Computed values

Crystal & System & Method & Remark & Result \\
\hline
reaction AlH3(N(CH3)3)* → AlH2(N(CH3)3)* + H* on Al-terminated Al3Ta(110) precovered with 7.2 Br per nm² & simulation cell of 1.4 nm² in the surface plane & harmonic transition-state theory on rev-vdW-DF2 & this method missed its lab check on clean surfaces' barriers; the layer has a lower arrangement that the search missed; the surface itself rearranges; may include a further rebuilding of the surface; may be too fast, as any rise to the separated fragments isn't counted & log10 of the reactive sticking probability at 300 °C, assuming no blocking by the layer -3.1 \\
dissociation of adsorbed MoO$_{2}$Br$_{2}$ into adsorbed MoOBr$_{2}$ and O on Al-precovered Mo(321) (5.4 Al atoms per nm²) & simulation cell of 1.11 nm² in the surface plane & harmonic transition-state theory on RPBE//rev-vdW-DF2 & may be too fast, as any rise to the separated fragments isn't counted & log10 of the reaction probability per gas-surface collision at 300 °C 0.0 \\
the reaction NiCp(NO)* → Ni(cyclo[CCHCHCHCH])(NO)* + H* on Ni-terminated δ-Ni2Si(100) (axes b < a < c) precovered with 3.8 Cl per nm² & 1.05 nm² cell & harmonic transition-state theory on rev-vdW-DF2 & this method missed its lab check on clean surfaces' barriers; the layer rearranges into a higher form than its reference, and a lower one may exist; no saddle was found on the path; may be too fast, as any rise to the separated fragments isn't counted & log10 of the reactive sticking probability at 300 °C, assuming no blocking by the layer 0.0 \\
the reaction SiH2Cl2* → SiH2Cl* + Cl* on Ru/Si-terminated CsCl-type RuSi(110) precovered with 16.5 Ru per nm² & 0.97 nm² cell & harmonic transition-state theory on r2SCAN+rVV10//rev-vdW-DF2 & the same calculation in rev-vdW-DF2 missed its lab check on clean surfaces' barriers; the surface itself rearranges; the program warned about an electronic state; a lower path, on which other bonds change too, may exist; the path may rise further; only an estimate, as no saddle converged & log10 of the reaction probability per gas-surface collision at 300 °C 0.0 \\
dissociation of adsorbed Si$_{3}$H$_{8}$ into SiH$_{3}$SiH$_{2}$SiH$_{2}$* and H* on the Co/Si-terminated (100) surface of CoSi at a Cp precoverage of 1.9 nm⁻² & simulation cell of 1.56 nm² in the surface plane & harmonic transition-state theory on optB88-vdW//rev-vdW-DF2 & the same calculation in rev-vdW-DF2 missed its lab check on clean surfaces' barriers & log10 of the reactive sticking probability at 300 °C, assuming no blocking by the layer 0.0 \\
reaction RhCl(CO)2* → Rh(CO)2* + Cl* on Si-terminated MnP-type RhSi(011) (axes b < a < c) precovered with 7.6 CH3 per nm² & simulation cell of 1.58 nm² in the surface plane & harmonic transition-state theory on optB88-vdW//rev-vdW-DF2 & the same calculation in rev-vdW-DF2 missed its lab check on clean surfaces' barriers; the barrier may be too high, as the path starts above the reactants' lowest state; the layer rearranges into a higher form than its reference, and a lower one may exist; the search may have missed a lower arrangement of the layer; may be too fast, as any rise to the separated fragments isn't counted & log10 of the reactive sticking probability at 300 °C, assuming no blocking by the layer 0.0 \\
reaction Ir(MeCp)(chd)* → Ir(cyclo[CH2CHCHCHCHCH])(MeCp)* + H* on Ir(111) precovered with 5.6 CO per nm² & 1.61 nm² cell, chd: 1,3-cyclohexadiene & harmonic transition-state theory on optB88-vdW//rev-vdW-DF2 & the same calculation in rev-vdW-DF2 missed its lab check on clean surfaces' barriers; any barrier to entering the layer is left out; may be too fast, as any rise to the separated fragments isn't counted & log10 of the reactive sticking probability at 300 °C, assuming no blocking by the layer 0.0 \\
W(CH$_{3}$)$_{6}$(ads) → W(CH$_{3}$)$_{5}$(ads) + CH$_{3}$(ads) on Si-terminated WSi$_{2}$(112) (tetragonal phase) precovered with 6.4×10¹⁴ Cl atoms/cm² & simulation cell of 1.24 nm² in the surface plane & harmonic transition-state theory on optB88-vdW//rev-vdW-DF2 & the same calculation in rev-vdW-DF2 missed its lab check on clean surfaces' barriers; the layer has a lower arrangement that the search missed; the surface itself rearranges; the layer rearranges into a higher form than its reference, and a lower one may exist; may include a further rebuilding of the surface; any barrier to entering the layer is left out; no saddle, as the path falls straight to the products; may be too fast, as any rise to the separated fragments isn't counted; further bonds break past the saddle & log10 of the reactive sticking probability at 300 °C, assuming no blocking by the layer -0.3 \\
SiH$_{2}$Cl$_{2}$* → SiH$_{2}$Cl* + Cl* elementary reaction on Si-terminated CoSi$_{2}$ ((111) facet) with an Cl precoverage of 9.0 per nm² & simulation cell of 1.12 nm² in the surface plane & harmonic transition-state theory on optB88-vdW//rev-vdW-DF2 & the same calculation in rev-vdW-DF2 missed its lab check on clean surfaces' barriers; the barrier may be too high, as the path starts above the reactants' lowest state; may include a further rebuilding of the surface & log10 of the reactive sticking probability at 300 °C, assuming no blocking by the layer -34.0 \\
Cl transfer to the surface (SiHCl$_{3}$* → SiHCl$_{2}$* + Cl*) on the Si-terminated TaSi$_{2}$(10$\bar{1}$2) slab with a preadsorbed Ta layer of 17.7 atoms nm⁻² & simulation cell of 1.53 nm² in the surface plane & harmonic transition-state theory on RPBE//rev-vdW-DF2 & the layer has a lower arrangement that the search missed; the saddle is mainly another motion than the bond's breaking; further bonds break past the saddle & log10 of the reaction probability per gas-surface collision at 300 °C -5.9 \\
Rh(Me-amd)(CO)$_{2}$(ads) → Rh(CH$_{3}$NC(CH$_{3}$)NCH$_{2}$)(CO)$_{2}$(ads) + H(ads) on the Rh(111) surface precovered with 6.4 CH$_{3}$ per nm² & 1.57 nm² cell, Me-amd: N,N'-dimethylacetamidinate & harmonic transition-state theory on rev-vdW-DF2 & this method missed its lab check on clean surfaces' barriers; any barrier to entering the layer is left out; may be too fast, as any rise to the separated fragments isn't counted & log10 of the reactive sticking probability at 300 °C, assuming no blocking by the layer 0.0 \\
the reaction SiH3CH3* → CH3* + SiH3* on Si-terminated C54-TiSi2(111) precovered with 10.3 CH3 per nm² & 1.36 nm² cell & harmonic transition-state theory on RPBE//rev-vdW-DF2 & the layer has a lower arrangement that the search missed; the surface itself rearranges; counts from the reactant's rearranged layer; may include a further rebuilding of the surface; the barrier may be too low, as DFT didn't follow the whole path & log10 of the reactive sticking probability at 300 °C, assuming no blocking by the layer -32.8 \\
the reaction Ru(Me-amd)2(CO)2* → Ru(Me-amd)2(CO)* + CO* on Ru(10-15) precovered with 5.9 CO per nm² & 1.69 nm² cell, Me-amd: N,N'-dimethylacetamidinate & harmonic transition-state theory on RPBE//rev-vdW-DF2 & the saddle has no imaginary mode on a rigid slab; any barrier to entering the layer is left out; may be too fast, as any rise to the separated fragments isn't counted & log10 of the reactive sticking probability at 300 °C, assuming no blocking by the layer -22.8 \\
reaction Si$_{2}$Cl$_{6}$* → SiCl$_{2}$SiCl$_{3}$* + Cl* on Si-terminated IrSi(011) (axes b < a < c) precovered with 5.1 F per nm² & simulation cell of 1.57 nm² in the surface plane & harmonic transition-state theory on RPBE//rev-vdW-DF2 & the saddle has no imaginary mode on a rigid slab; may be too fast, as any rise to the separated fragments isn't counted & log10 of the reactive sticking probability at 300 °C, assuming no blocking by the layer -33.0 \\
the reaction Sc(acac)3* → Sc(CH3C(O)CHC(CH2)O)(acac)2* + H* on Al/Sc-terminated Al3Sc(111) precovered with 6.9 H per nm² & 2.03 nm² cell, acac: acetylacetonate & harmonic transition-state theory on rev-vdW-DF2 & this method missed its lab check on clean surfaces' barriers; the search may have missed a lower arrangement of the layer; any barrier to entering the layer is left out; may be too fast, as any rise to the separated fragments isn't counted & log10 of the reactive sticking probability at 300 °C, assuming no blocking by the layer 0.0 \\
reaction Ni(iPr-amd)2* → Ni(CH3CH(CH3)NC(CH2)NCH(CH3)CH3)(iPr-amd)* + H* on Ni/Si-terminated NiSi(111) precovered with 3.9 CH3 per nm² & 1.54 nm² cell, iPr-amd: N,N'-diisopropylacetamidinate & harmonic transition-state theory on rev-vdW-DF2 & this method missed its lab check on clean surfaces' barriers; the surface itself rearranges; the layer rearranges into a higher form than its reference, and a lower one may exist; may be too fast, as any rise to the separated fragments isn't counted & log10 of the reactive sticking probability at 300 °C, assuming no blocking by the layer -14.2 \\
reaction SiH3CH3* → CH3* + SiH3* on Si-terminated PtSi(011) (axes b < a < c) precovered with 17.7 Pt per nm² & simulation cell of 1.58 nm² in the surface plane & harmonic transition-state theory on r2SCAN+rVV10//rev-vdW-DF2 & the same calculation in rev-vdW-DF2 missed its lab check on clean surfaces' barriers; only an estimate, as no saddle converged & log10 of the reaction probability per gas-surface collision at 300 °C -3.9 \\
decomposition of adsorbed MoO$_{2}$Br$_{2}$ to adsorbed MoOBr$_{2}$ and adsorbed O on silicon-terminated tetragonal MoSi$_{2}$(112) with 16.9 extra silicon atoms preadsorbed per square nanometer & simulation cell of 1.24 nm² in the surface plane & harmonic transition-state theory on optB88-vdW//rev-vdW-DF2 & the same calculation in rev-vdW-DF2 missed its lab check on clean surfaces' barriers; the layer has a lower arrangement that the search missed; the barrier may be too high, as the path starts above the reactants' lowest state; the surface itself rearranges; counts from the reactant's rearranged layer; the top may be too high, as its layer is in a higher form than the reactant's; may be too fast, as any rise to the separated fragments isn't counted & log10 of the reaction probability per gas-surface collision at 300 °C 0.0 \\
reaction Al(EtCp)Cl2* → Al(EtCp)Cl* + Cl* on Al-terminated NiAl(100) & - & harmonic transition-state theory on optB88-vdW//rev-vdW-DF2 & the same calculation in rev-vdW-DF2 missed its lab check on barriers & log10 of the reaction probability per gas-surface collision at 300 °C 0.0 \\
the reaction Al(CH3)2Cl* → Al(CH3)Cl* + CH3* on Al/Co-terminated CoAl(110) precovered with 14.3 Al per nm² & 0.91 nm² cell & harmonic transition-state theory on optB88-vdW//rev-vdW-DF2 & the same calculation in rev-vdW-DF2 missed its lab check on clean surfaces' barriers; may be too fast, as any rise to the separated fragments isn't counted & log10 of the reaction probability per gas-surface collision at 300 °C 0.0 \\
reaction AlH3(N(CH3)3)* → AlH3* + N(CH3)3* on Al-terminated Al3Ti(110) precovered with 6.4 I per nm² & simulation cell of 1.4 nm² in the surface plane & harmonic transition-state theory on rev-vdW-DF2 & this method missed its lab check on clean surfaces' barriers; the layer has a lower arrangement that the search missed; any barrier to entering the layer is left out; only an estimate, as no saddle converged; may be too fast, as any rise to the separated fragments isn't counted & log10 of the reactive sticking probability at 300 °C, assuming no blocking by the layer -1.3 \\
reaction Ru(Me-amd)2(CO)2* → Ru(CH3NC(CH3)NCH2)(Me-amd)(CO)2* + H* on Al-terminated RuAl(100) precovered with 1.9 CH3CH(CH2)CH3 per nm² & 1.61 nm² cell, Me-amd: N,N'-dimethylacetamidinate & harmonic transition-state theory on RPBE//rev-vdW-DF2 & any barrier to entering the layer is left out; may be too fast, as any rise to the separated fragments isn't counted & log10 of the reactive sticking probability at 300 °C, assuming no blocking by the layer -22.8 \\